Q: What does ωB97M-V//r2SCAN+rVV10 give for SiCl<sub>4</sub> adsorbate on hydroxylated monoclinic ZrO<sub>2</sub>(-111) with surface densities of 2.3 nm⁻² terminal OH, 2.3 nm⁻² bridging OH and 2.3 nm⁻² H<sub>2</sub>O (coverage 0.75 per nm², intact) (remark: not checked against measurements; at best metastable, as a reacted form is lower in r2SCAN+rVV10; a bond of the surface opens)?
A: The electronic adsorption energy ΔE<sub>ads</sub>, exothermic negative is -1.68 eV.

Q: What does a mean-field microkinetic model on rev-vdW-DF2 (worse than guessing on published processes) give for Ru deposited on Ru(0001) by thermal ALD with sequential pulses of Ru(C<sub>6</sub>H<sub>6</sub>)(tmm) and O<sub>3</sub> (doses: 10 Pa for 2 s then 100 Pa for 10 s, with 5 s purges, tmm: trimethylenemethane) (remark: this model missed its lab check; the model has no sink for the precursor's carbon, so any that stays limits growth; self-limited growth)?
A: The net per-cycle Ru growth at 300 °C is 4.5 atoms/nm² and the net per-cycle Ru growth at 400 °C is 4.4 atoms/nm².

Q: What does rev-vdW-DF2//r2SCAN+rVV10 give for N<sub>2</sub>O adsorbed on amorphous Si<sub>3</sub>N<sub>4</sub> with 4.3 NH<sub>2</sub> and 4.3 NH per nm² (coverage 0.86 per nm², intact) (remark: not checked against measurements; one small patch, and a learned potential made the glass; the surface is metastable, as it has a lower form)?
A: The electronic adsorption energy ΔE<sub>ads</sub>, exothermic negative is -0.32 eV.

Task: estimate the transition-state theory on optB88-vdW//r2SCAN+rVV10 result for the reaction [C5H7O2]* + HfI4 → I* + [C5H7O2]HfI3* at a full inhibitor layer of acetylacetone (enol) (bound by Hacac + OH* → C5H7O2* + H2O; 3.3 per nm²), less one molecule per cell, on a-HfO<sub>2</sub> with a surface OH coverage of 6.7 per nm² (1.19 nm² cell, gas at 10 Pa) (remark: not checked against measurements; from a constrained structure, not a true saddle; one patch of a glass that a learned potential made; the constraint may raise the top; with estimated vibrations).
Answer: log10 of the rate constant from the adsorbed state in s⁻¹ at 250 °C -5.2